Computed values

## an extra Al atom in amorphous SiO2, charge +1, Fermi level at mid-gap, mean over cells' lowest sites
PBEsol on r2SCAN geometries results
remark: not checked against measurements; a learned potential made the glass
solution energy referenced to bulk Al: 0.74 eV
solution energy referenced to the isolated Al atom: -3.07 eV

## Hf0.5Zr0.5O2:Zn (3.12 cat%) in the monoclinic P21/c phase with compensating V_O on 1.56% of sites, epitaxial constraint: polar phase (111), biaxial strain -2%, orientation of lowest energy for this phase, 1 SQS, Zr16Hf15ZnO63
HSE06 on r2SCAN+rVV10 geometries results
remark: not checked against measurements; the monoclinic phase is strongly distorted
computed electronic band gap (counting any defect levels): 5.41 eV

## wurtzite GaN with Sc on 16.7% of the cation sites, stress-free, one quasi-random Ga40Sc8N48 cell, uniform polarization reversal through the layered hexagonal structure
HSE06 on r2SCAN+rVV10 geometries results
remark: not checked against measurements
switching barrier E_b: 342.0 meV per formula unit

## Si(110) with adsorbed H covering the rest of the surface, band of the umbrella of SiH3 bonded to Si (one mode per cell) at the reacting site before the step SiH3* → SiH* + H2(g) (at two bonded surface atoms (Si-SiH3 and Si-H)), cell area 1.3 nm²
r2SCAN+rVV10 results
harmonic vibrational frequency: 868 1/cm
harmonic frequency with H replaced by D: 642 1/cm

## gas-phase dissociation TeMe(CF3) → TeMe + CF3
B2GP-PLYP-D3(BJ)//ωB97X-D3(BJ) results
remark: not checked against measurements
D_0: 2.16 eV

## amorphous InGaO_x (In/Ga = 1/2), In atom (bonded to 4 O at 2.02 to 2.13 Å), pristine, quenched model 1
LAK on r2SCAN geometries results
remark: such values missed their lab check, which had only other elements; a learned potential made the glass; the sign means little, as η is near 1
¹¹⁵In quadrupolar coupling constant C_Q: 258 MHz

## gas-phase DEA reaction S(O)H + e⁻ → SH + O⁻
ωB97M-V//ωB97X-D3(BJ) results
remark: not checked against measurements
minimum energy thermochemically required for the reaction at 0 K: 2.76 eV

## reaction Mo(Cp)* → Mo(cyclo[CCHCHCHCH])* + H* on Mo(110)
r2SCAN+rVV10//rev-vdW-DF2 results
remark: the same calculation in rev-vdW-DF2 missed its lab check; the barrier may be too low, as DFT didn't follow the whole path
activation energy (E_a) relative to the adsorbed reactant state: 0.75 eV

## initially pristine α-Al2O3(0001) after substitution of 2 Br for each of 5.1 O atoms per nm², reaction O(surface) + Br2(g) → 2 Br(surface) + 1/2 O2(g), 1.37 nm² surface cell
r2SCAN+rVV10 results
remark: not checked against measurements; a rebuilt layer, which a real surface needn't reach
mean reaction energy between zero coverage and this coverage: 0.69 eV

## pair of neutral Ne and Pt atoms in vacuum, lowest electronic state identified
scalar-relativistic r2SCAN results
E_HOMO at R = 2 Å: -5.11 eV
E_HOMO at R = 2.2 Å: -5.14 eV
E_HOMO at R = 2.4 Å: -5.18 eV
E_HOMO at R = 2.6 Å: -5.22 eV
E_HOMO at R = 2.8 Å: -5.25 eV

## a-SiBCN (8 at.% H, Si28B24N54C8H10 supercell), reaction B-N + HF → B-F + H-N of one molecule with one B-N bond, reaction at B in 3-fold N coordination, cleaving a representative 1.46 Å bond to N that is linked to 1 B and 2 Si at 81° and 83° to the cleaved bond
r2SCAN on r2SCAN+rVV10 geometries results
remark: the same calculation in r2SCAN+rVV10 missed its lab check on reaction energies; the glass is a bond-switching model; other bonds change too; this glass's gap and easiest reactions may be those of defects
energy of reaction from the separated gas molecule and glass, negative when energetically favored: -0.91 eV

## single oxygen vacancy co-decorated with H and F near the amorphous HfO2/amorphous InGaZn4O7 heterointerface, d_int = 0.6 Å (in a-InGaZn4O7, from interface #1)
HSE06 hybrid DFT results
remark: one site in one model
net magnetic moment (spin only) in charge state +2: 0.00 Bohr magnetons

## amorphous Si3N4 with 4.3 NH2 and 4.3 NH per nm², dimethylbis(methylcyclopentadienyl)hafnium adsorbed, 2.33 nm² cell
transition-state theory on HSE06-D3(BJ)//r2SCAN+rVV10 results
remark: not checked against measurements; one patch of a glass that a learned potential made; the slab has a lower form
Arrhenius E_des for intact molecular desorption at 250 °C: 0.89 eV
150 °C rate constant for desorption as the intact molecule, as log10(k/s⁻¹): 7.2
250 °C rate constant for desorption as the intact molecule, as log10(k/s⁻¹): 9.2
350 °C rate constant for desorption as the intact molecule, as log10(k/s⁻¹): 10.6
450 °C rate constant for desorption as the intact molecule, as log10(k/s⁻¹): 11.6

## hydroxylated m-ZrO2(-111) with 4.5 bridging OH groups per nm², reaction O-H* + ZrCp(NMe2)3 → O-Zr(C5H5)(NMe2)2* + HNMe2 (first ligand exchange), 1.33 nm² surface cell
r2SCAN+rVV10 results
remark: a more strongly bound state lies off this path
ΔZPE_ads before reaction: 0.03 eV

## C2H5/PtSi(011), Si-terminated, axes b < a < c
rev-vdW-DF2 results
remark: this method missed its lab check
ΔE_form (ref. CH4(g) and H2(g)): 0.05 eV

## a 5-atom Ir cluster on W(110), lowest heaped or upright form
r2SCAN+rVV10 results
closest Ir···Ir contact within the cluster: 2.45 Å
minimum distance to surface W atoms: 2.42 Å
net Bader charge of the cluster: -3.02 e
net Hirshfeld spin moment of the cluster: 0.0 Bohr magnetons
cluster–support adhesion energy, E_adh (gas-phase cluster fixed in the adsorbed geometry as reference, positive for binding): 22.56 eV